Computed values

Crystal & Symmetry & System & Functional & Remark & Result \\
\hline
Ir$_3$Mn & Cmcm & biaxially strained by +1% in the (001) plane & GGA-PBEsol & - & longest distance from Ir to its first shell of neighbours 2.769 Å; strain normal to the (001) plane -0.601 % \\
LuNi4P2 & P42/mnm & - & MACE-MPA-0 (machine-learned potential) & - & volume 12.7 Å³ per atom \\
In3GaO6 & R3 & - & PET-OMAD-S (machine-learned potential) & - & volume 11.9 Å³ per atom \\
NbOBrI & - & nanosheet & GGA-PBE & - & ionization energy 5.53 eV \\
WS$_3$ & P6/mmm & - & rVV10 & doubtful: it includes the strain energy of another functional's geometry & formation energy -0.14 eV per atom \\
Ti$_3$Zr$_2$HfN$_6$ & P3m1 & biaxially strained by +1% in the (11$\bar{2}$0) plane & MS2 & - & density of states within about 0.4 eV of the Fermi level 0.383 states/eV per atom \\
SrHfBi2Sb4 & P4/mmm & at 4 GPa & LDA (VWN) & doubtful: the k-mesh, or the interpolation on it, may be too coarse & density of states at the Fermi level 0.736 states/eV per atom \\
RhPt$_2$ & P$\bar{3}$m1 & - & GGA-PBE & without LO-TO splitting & highest zone-center phonon 198 cm⁻¹ \\